DFT results

Sr2LiAl7 [P-4m2] was studied in HSE06, where its cell volume per atom equals 22.3 Å^3/atom.
NaLiBeGeSe4 [I-4] (+1% uniaxial strain along [001], other dimensions held) was studied in r²SCAN, where its hole eff. mass (directional harmonic avg.) equals 0.640 m_e.
MgZnHg2SeTe3 [Pm] was studied in HSE06, where its energy per atom referenced to the Pmm2 atomic arrangement equals -4.912 meV per atom.
Fe5CoNi4 [Cmmm] was studied in EAM (force field), where its cell volume per atom equals 11.3 Å^3/atom.
Within evGW0@r2SCAN, AgInOS [P21/c] is found to have a theoretical energy band gap of 1.28 eV.
WFe2Ni [P4/mmm] (+1.6% biaxial strain in the (001) plane, other dimensions held) was studied in LDA, where its density of states N(E) averaged over approximately EF ± 0.2 eV equals 0.949 states/eV per atom, its mean Fermi speed equals 2.598 10⁵ m/s and its maximum atom-resolved spin moment equals 0.000 μ_B.
Within r²SCAN, Cd5S4Se [R3m] (+0.5% biaxial strain in the (0001) plane) is found to have a conduction-band effective mass of 0.14 m_e.
Within MACE-MPA-0 (machine-learned potential), Pd4Ag5 [Immm] (on the lattice of Pd4Cu5) is found to have a G_Hill of 85.98 GPa, an aggregate Young's modulus Y (VRH) of 238.3 GPa, a Poisson's ratio (Hill) of 0.386, a longitudinal wave speed cL in a polycrystal of 5.955 km s⁻¹, a S-wave velocity of the polycrystalline material of 2.566 km s⁻¹ and an elastic Debye temperature θD of 361.3 K.